Calculated properties

We ran SevenNet-0+D3(BJ) (machine-learned potential) on Hf2ZrSe6 (P-3m1) (+1.6% biaxial strain in the (0001) plane) and found that its strain energy is 4.410 meV/atom and its average in-plane normal stress (+ tensile, − compressive) is 1.806 GPa.
When a two-dimensional (2D) nanosheet of Sb2SeTe2 (in-plane εxx = εyy = -0.8%) is calculated with PET-MAD-S 1.6 (machine-learned potential), the strain energy is 0.978 meV/atom and the mean normal membrane stress (tension positive) is -0.656 N/m.
We ran DFT (r2SCAN) on chalcopyrite copper indium diselenide (uniaxial strain ε = -1% along [001]) and found that its strain energy is 0.296 meV/atom and its uniaxial stress (+ tensile, − compressive) is -0.381 GPa.
We ran DFT (PBE) on triclinic ordered HfSn0.5Si0.5O4 (P-1) ((010) biaxial strain, ε∥ = +1%, ε⊥ = 0) (remark: doubtful: it includes the strain energy of another functional's geometry) and found that its strain energy is -8.340 meV/atom.
We ran PET-OMat-S (machine-learned potential) on monoclinic Fe2CoNi (P2/m) (uniaxial strain ε = -2% along [010]) and found that its strain energy is 1.530 meV/atom and its uniaxial stress (+ tensile, − compressive) is -1.871 GPa.
When trigonal ordered Cd0.5Hg0.5Se (P3m1) (-1.5% (11-20) biaxial strain) is calculated with Stillinger-Weber (force field), the strain energy is 3.666 meV/atom and the average in-plane normal stress (+ tensile, − compressive) is -1.418 GPa.
When trigonal ordered HgSe0.5Te0.5 (P3m1) (uniaxial strain ε = +1.2% along [11-20]) is calculated with DFT (LDA), the strain energy is 0.487 meV/atom and the uniaxial stress (+ tensile, − compressive) is 0.441 GPa.
We ran PET-OMAD-S (machine-learned potential) on MgZnO2 (P3m1) (-1.5% uniaxial strain along [1-100]) and found that its strain energy is 0.949 meV/atom and its uniaxial stress (+ tensile, − compressive) is -1.681 GPa.
We ran rigid-ion Morse (force field) on orthorhombic ordered Sn0.5Ge0.5O2 (Pmn21) (uniaxial strain ε = +3% along [100]) and found that its strain energy is 10.02 meV/atom and its uniaxial stress (+ tensile, − compressive) is 9.898 GPa.
When tetragonal ordered Sn0.3Si0.7 (I-4m2) (uniaxial strain ε = +0.75% along [001]) is calculated with GFN1-xTB (tight binding), the strain energy is 0.339 meV/atom and the uniaxial stress (+ tensile, − compressive) is 0.471 GPa.
When CrN (P-6m2) (-2.4% biaxial strain in the (11-20) plane) is calculated with PET-OMAD-S (machine-learned potential), the strain energy is 20.54 meV/atom and the average in-plane normal stress (+ tensile, − compressive) is -18.20 GPa.
We ran MACE-MPA-0 (machine-learned potential) on orthorhombic Al3B4N6P (Imm2) (+2% (100) biaxial strain) and found that its strain energy is 10.58 meV/atom and its average in-plane normal stress (+ tensile, − compressive) is 9.583 GPa.
We ran PBE+D3(BJ) on InGa5As6 (P3m1) (-1% uniaxial strain along [0001]) and found that its strain energy is 0.934 meV/atom and its uniaxial stress (+ tensile, − compressive) is -1.238 GPa.
When rhombohedral ordered Mg0.625Zn0.375O (R3m) (-0.75% (0001) biaxial strain) is calculated with rigid-ion Morse (force field), the strain energy is 1.227 meV/atom and the average in-plane normal stress (+ tensile, − compressive) is -2.829 GPa.
When trigonal MgSiNSb (P3m1) (uniaxial strain ε = -1% along [0001]) is calculated with RPBE, the strain energy is 0.646 meV/atom and the uniaxial stress (+ tensile, − compressive) is -0.974 GPa.
When α-stannous pyrophosphate (P21/c) (-1.5% (001) biaxial strain) is calculated with DFT (LDA), the strain energy is 2.037 meV/atom and the average in-plane normal stress (+ tensile, − compressive) is -1.570 GPa.